Simulation summary

Compound & Space group & Functional & Debye-averaged speed of sound [km s⁻¹] & Highest acoustic velocity v$_{max}$ over all propagation directions [km s⁻¹] & min. single-crystal sound speed (all directions) [km s⁻¹] & Acoustic impedance Z (polycrystal) [MRayl] & Cahill minimum thermal conductivity κ$_{min}$ at 300 K [W/m·K] \\
\hline
ZrSnO$_{4}$ & Pmmm & r2SCAN & 4.37 & 8.61 & 2.50 & 45.3 & 1.26 \\